Calculations on c-BN(110) covered by Rh2Si with r2SCAN yield a specific interface energy γi of 3.80 J m-2. Calculations on amorphous Ca0.6Si0.4O1.4 on 4H-SiC with dielectric-dependent PBE0 (remark: a learned potential made the glass) yield a computed gate dielectric bandgap of 6.775 eV. Calculations on the SnO2(100) (P4_2/mnm)/Te2O5(001) (P2_1) interface with r2SCAN+rVV10 yield a work of separation of 1.09 J m-2, a shortest interfacial contact distance of 2.06 Å and an interface dipole potential step ΔV of 0.85 eV. With r2SCAN+rVV10 with HSE06 band edges, we obtain for F-43m GaAs(100) on P-4m2 InGaP2(001) [zincblende (100)], fit 4 (remark: not checked against measurements) a valence band offset Ev(GaAs) − Ev(InGaP2) of 0.40 eV and a conduction band offset Ec(GaAs) − Ec(InGaP2) of -0.08 eV. Measurements on the interface of GaAs with Ga0.5In0.5P find a conduction band offset of 80 meV (Ga0.5In0.5P's edge is the higher, composition x about 0.5, photoluminescence). Measurements on the interface of GaAs with In0.5Ga0.5P find a valence band offset of 0.29 eV (GaAs's edge is the higher). Calculations on Fd-3m LaRu2(111) on R3m MoS2(0001) with r2SCAN+rVV10 with HSE06 band edges (remark: this method failed a lab check: a barrier's change between two metals on one substrate) yield a barrier height ΦBn of 0.38 eV and a barrier height ΦBp of 1.03 eV. With HSE06+SOC, we obtain for the Zn0.6875Mg0.3125O/ZnO heterojunction grown on Zn0.6875Mg0.3125O(10−10) a conduction band offset Ec(ZnO) − Ec(Mg0.3125Zn0.6875O) of -0.392 eV, a computed Eg(Mg0.3125Zn0.6875O) of 3.127 eV and a computed Eg(ZnO) of 2.473 eV. Calculations on a film of Sr(111) on B-terminated aluminium diboride-structured ScB2(11−21) with r2SCAN+rVV10 yield a work of separation of 2.42 J m-2, a min(W_sep, 2γ_metal) of 0.86 J m-2, a Young–Dupré contact angle of 0 degrees and a separation between the metal and substrate slabs of 1.76 Å. Calculations on 3C-SiC(110) covered by Dy with r2SCAN yield a specific interface energy γi of 0.69 J m-2. Calculations on AlN(0001) covered by Ga with r2SCAN yield a specific interface energy γi of 1.63 J m-2. With r2SCAN+rVV10, we obtain for P-3m1 Mg3Sb2(0001) on Cmce Bi2TeO6(010) a work of separation of 2.38 J m-2, a shortest interfacial contact distance of 1.88 Å and an interface dipole potential step ΔV of -2.65 eV. Calculations on P4/mmm MnPd(001) on F-43m ZnSe(100) with r2SCAN+rVV10 yield a shortest interfacial contact distance of 2.49 Å and an interface dipole potential step ΔV of -1.81 eV. Calculations on Cu(001) on SiO2(110) (rutile structure) with r2SCAN+rVV10 with HSE06 band edges yield a barrier height ΦBn of 3.42 eV. As measured, Cu on SiO2 (amorphous) has a Schottky barrier for electrons of 3.8 eV (film, metal Fermi level to oxide conduction band edge). Calculations on P-3m1 Ti2O(01-11) on I-42m Cu2ZnGeSe4(001) with r2SCAN+rVV10 yield a shortest interfacial contact distance of 2.42 Å and an interface dipole potential step ΔV of -1.16 eV. Calculations on ErSi on Si(001), with segregated Ir with r2SCAN yield a specific interface energy γi of 0.63 J m-2. With r2SCAN, we obtain for AlSb(001) covered by Mo2B a specific interface energy γi of 1.71 J m-2. With r2SCAN+rVV10, we obtain for the Ti2AlC(0001) (P6_3/mmc)/Ge2As2Te5(0001) (P-3m1) interface a shortest interfacial contact distance of 2.64 Å and an interface dipole potential step ΔV of 0.54 eV. With r2SCAN+rVV10, we obtain for the FeCo(110) (Pm-3m)/GeO2(110) (P4_2/mnm) interface (remark: this method failed a lab check: work of separation) a work of separation of 1.85 J m-2. With r2SCAN with HSE06 band edges, we obtain for the interface between AlZn and SiO2 (remark: a learned potential made the glass; doubtful) a barrier height ΦBp of 5.553 eV. Calculations on InAlAs2(001) covered by Tb with r2SCAN yield a specific interface energy γi of -3.34 J m-2. Calculations on Pm-3n V3Sb(110) on P21/c La2SiO5(100) with r2SCAN+rVV10 with HSE06 band edges (remark: this method failed a lab check: a barrier's change between two metals on one substrate) yield a barrier height ΦBn of 1.43 eV and a barrier height ΦBp of 4.81 eV. With r2SCAN with HSE06 band edges, we obtain for Ga2AsP(001) covered by ScAg4 (remark: this method failed its lab check) a barrier height ΦBn of 0.90 eV and a barrier height ΦBp of 0.90 eV. Calculations on the B0.9Ti0.1O1.55/GaAs interface with dielectric-dependent PBE0 (remark: a learned potential made the glass; this method failed its lab check) yield a computed gate dielectric bandgap of 8.672 eV. With r2SCAN with HSE06 band edges, we obtain for the interface between crystalline Cu3Pt and HfO2, with 4.5 interfacial O atoms per nm² (remark: a learned potential made the glass; doubtful) a barrier height ΦBp of 2.052 eV. With r2SCAN+rVV10, we obtain for a film of Al3Sc(111) on Al2O3(100) (β-gallia type) a separation between the metal and substrate slabs of 2.75 Å.